Calculated properties

crystal  symmetry  system  theory  result  experiment
ordered Ba0.5Ca0.5MoO4  I-4, tetragonal  -  G0W0+BSE  binding energy of the lowest direct exciton 1.847 eV; energy of the lowest bright exciton 4.914 eV; refractive index at 589 nm with excitons 1.925  -
KZn2BO3Cl2  R32, rhombohedral  -  HSE06+BSE  binding energy of the lowest direct exciton 1.173 eV; energy of the lowest bright exciton 4.836 eV; refractive index at 589 nm with excitons 1.624  -
ordered NaMg0.5Hg0.5F3  R3, rhombohedral  -0.5% uniaxial strain parallel to [1-100]  G0W0+BSE  binding energy of the lowest direct exciton 1.797 eV; energy of the lowest bright exciton 4.974 eV; refractive index at 589 nm with excitons 1.523  -
MgBe3P2N6  P1, triclinic  -  HSE06+BSE  binding energy of the lowest direct exciton 0.433 eV; energy of the lowest bright exciton 6.162 eV; refractive index at 589 nm with excitons 2.157  -
Sc2O2S  P-3m1, trigonal  -1.5% uniaxial strain parallel to [0001]  G0W0+BSE  binding energy of the lowest direct exciton 0.309 eV; refractive index at 589 nm with excitons 2.375  -
zircon-type ScVO4  I41/amd  -  HSE06+BSE  binding energy of the lowest direct exciton 0.527 eV; refractive index at 589 nm with excitons 2.304  -
rhombohedral BaTiO3  -  -  HSE06+BSE  binding energy of the lowest direct exciton 0.448 eV; energy of the lowest bright exciton 3.733 eV; refractive index at 589 nm with excitons 2.441  BaTiO3 (cubic): refractive index 2.42 (at 633 nm, above Curie temperature)
Cs2NaAlF6  Fm-3m  -  HSE06+BSE  binding energy of the lowest direct exciton 1.332 eV; energy of the lowest bright exciton 8.041 eV; refractive index at 589 nm with excitons 1.565  -
SiBr4  I-42m, tetragonal  under 2 GPa  G0W0+BSE  binding energy of the lowest direct exciton 1.359 eV; energy of the lowest bright exciton 5.826 eV; refractive index at 589 nm with excitons 1.926  -
BaTa2O6  P-31m, trigonal  -0.8% equibiaxial strain in (0001)  HSE06+BSE  binding energy of the lowest direct exciton 1.212 eV; energy of the lowest bright exciton 4.927 eV; refractive index at 589 nm with excitons 2.085  -
HfNF  R-3m, rhombohedral  -  HSE06+BSE  binding energy of the lowest direct exciton 0.550 eV; refractive index at 589 nm with excitons 2.346  -
powellite (CaMoO4)  -  -  HSE06+BSE  binding energy of the lowest direct exciton 1.368 eV; energy of the lowest bright exciton 3.847 eV; refractive index at 589 nm with excitons 2.106  refractive index 1.97 (powellite, at 589 nm, single listed index)